orthorhombic BaB2O4 (barium metaborate) [Pbca, No. 61] was studied in r²SCAN, where its energy of formation equals -2.88 eV/atom.
Within r²SCAN, orthorhombic Hf2 O6 Ra1 Sr1 [Cmmm, No. 65] (without spin polarization) is found to have an energy of formation of -3.59 eV/atom.
Within r²SCAN, orthorhombic Ac6 Co1 Ge1 In1 [Immm, No. 71] is found to have an energy of formation of -0.32 eV/atom.
orthorhombic Ca2 Mn1 Ni6 [Imm2, No. 44] was studied in r²SCAN, where its energy of formation equals -0.11 eV/atom.
VMoO5 [P4/n] was studied in r2SCAN+U, where its energy of formation equals -2.11 eV/atom.
Within r²SCAN, trigonal Fe1 O8 S2 Tl1 [P-3, No. 147] is found to have an energy of formation of -1.50 eV/atom.
Within r2SCAN+rVV10, KTh2Se6 [Immm] is found to have an energy of formation of -1.69 eV/atom.
hexagonal Ag1 Bi1 K1 [P-6m2, No. 187] was studied in r²SCAN, where its energy of formation equals -0.21 eV/atom.
Within r²SCAN, InPF6 [R-3m] is found to have an energy of formation of -2.63 eV/atom.
orthorhombic Eu1 In2 Pd1 [Cmcm, No. 63] was studied in r²SCAN, where its energy of formation equals -0.72 eV/atom.
hexagonal Ga1 Ge1 Ni6 [P-6m2, No. 187] was studied in r2SCAN+rVV10, where its energy of formation equals -0.25 eV/atom.
Lu2CI2 [R-3m] was studied in rev-vdW-DF2, where its energy of formation equals -1.01 eV/atom.